Relaxed structures from a DFT study of the reaction PH3(g) → PH2* + H* (dissociative adsorption) at the two atoms of one dimer (bare Si and bare Si) on clean Si(001)-2×1, with one C atom just under the site

They can include metastable forms and reference structures, such as a clean host or a free molecule. Learned potentials proposed many of the starting structures, and made any amorphous part.

A slab (CH35PSi111), relaxed in r2SCAN+rVV10 with the first 64 atoms held:
148
Lattice="15.3748 0 0 0 15.3748 0 0 0 25" pbc="T T F"
H 1.922 0.789 6
H 5.766 0.789 6
H 9.609 0.789 6
H 13.453 0.789 6
H 1.922 3.055 6
H 5.766 3.055 6
H 9.609 3.055 6
H 13.453 3.055 6
H 1.922 4.633 6
H 5.766 4.633 6
H 9.609 4.633 6
H 13.453 4.633 6
H 1.922 6.899 6
H 5.766 6.899 6
H 9.609 6.899 6
H 13.453 6.899 6
H 1.922 8.476 6
H 5.766 8.476 6
H 9.609 8.476 6
H 13.453 8.476 6
H 1.922 10.742 6
H 5.766 10.742 6
H 9.609 10.742 6
H 13.453 10.742 6
H 1.922 12.32 6
H 5.766 12.32 6
H 9.609 12.32 6
H 13.453 12.32 6
H 1.922 14.586 6
H 5.766 14.586 6
H 9.609 14.586 6
H 13.453 14.586 6
Si 1.922 1.922 6.968
Si 5.766 1.922 6.968
Si 9.609 1.922 6.968
Si 13.453 1.922 6.968
Si 1.922 5.766 6.968
Si 5.766 5.766 6.968
Si 9.609 5.766 6.968
Si 13.453 5.766 6.968
Si 1.922 9.609 6.968
Si 5.766 9.609 6.968
Si 9.609 9.609 6.968
Si 13.453 9.609 6.968
Si 1.922 13.453 6.968
Si 5.766 13.453 6.968
Si 9.609 13.453 6.968
Si 13.453 13.453 6.968
Si 0 1.922 8.327
Si 3.844 1.922 8.327
Si 7.687 1.922 8.327
Si 11.531 1.922 8.327
Si 0 5.766 8.327
Si 3.844 5.766 8.327
Si 7.687 5.766 8.327
Si 11.531 5.766 8.327
Si 0 9.609 8.327
Si 3.844 9.609 8.327
Si 7.687 9.609 8.327
Si 11.531 9.609 8.327
Si 0 13.453 8.327
Si 3.844 13.453 8.327
Si 7.687 13.453 8.327
Si 11.531 13.453 8.327
Si 11.547 0.001 9.69
Si 15.302 0.003 9.683
Si 7.669 3.836 9.662
Si 15.364 3.847 9.698
Si 3.924 3.857 9.686
Si 11.586 3.85 9.697
Si 3.897 7.674 9.701
Si 7.644 7.696 9.666
Si 11.57 7.681 9.681
Si 15.341 7.684 9.676
Si 3.876 11.534 9.669
Si 7.636 11.534 9.666
Si 11.552 11.53 9.701
Si 15.325 11.53 9.694
Si 3.858 15.369 9.685
Si 7.634 15.371 9.684
Si 1.976 3.85 10.947
Si 9.605 3.836 10.942
Si 1.922 7.672 10.945
Si 9.593 7.711 10.923
Si 1.926 11.529 10.935
Si 9.571 11.539 10.947
Si 1.884 15.371 10.937
Si 9.584 15.357 10.958
Si 5.83 3.872 11.138
Si 13.459 7.687 11.122
Si 5.757 11.54 11.107
Si 5.744 15.351 11.13
Si 13.422 0.017 11.156
Si 13.479 3.843 11.156
Si 5.805 7.669 11.159
Si 13.44 11.525 11.167
Si 9.6 5.784 12.242
Si 1.913 1.919 12.261
Si 9.612 1.913 12.267
Si 2.047 5.763 12.295
Si 1.918 9.604 12.255
Si 9.565 9.61 12.251
Si 1.906 13.448 12.266
Si 9.573 13.448 12.283
Si 5.726 1.919 12.483
Si 13.486 5.781 12.533
Si 5.752 9.627 12.501
Si 13.412 1.939 12.592
Si 6.125 5.767 12.593
Si 13.433 9.581 12.56
Si 5.763 13.433 12.55
Si 13.429 13.464 12.558
C 7.942 5.79 13.467
Si 7.717 2.01 13.737
Si 11.425 5.798 13.742
Si 0.103 1.831 13.806
Si 3.738 2.02 13.783
Si 11.349 1.957 13.841
Si 3.959 5.662 13.82
Si 0.169 5.875 13.793
Si 0.109 9.483 13.797
Si 11.355 9.488 13.752
Si 7.74 9.626 13.772
Si 3.742 9.717 13.768
Si 3.729 13.33 13.792
Si 7.774 13.298 13.835
Si 11.378 13.534 13.778
Si 0.089 13.565 13.806
Si 8.667 4.143 14.161
Si 8.595 7.463 14.185
Si 1.038 3.851 14.532
Si 2.949 7.656 14.516
Si 0.979 11.527 14.516
Si 2.863 15.366 14.529
Si 8.668 15.363 14.531
Si 10.625 11.505 14.739
Si 10.782 3.942 15.038
Si 10.738 7.612 15.087
Si 10.877 0.027 15.164
Si 3.278 3.846 15.237
Si 3.201 11.516 15.245
Si 0.638 0.008 15.254
Si 0.716 7.677 15.252
Si 8.275 11.435 15.293
P 11.534 11.469 16.839
H 12.941 11.484 16.935
H 11.2 10.346 17.617
H 11.178 12.541 17.677
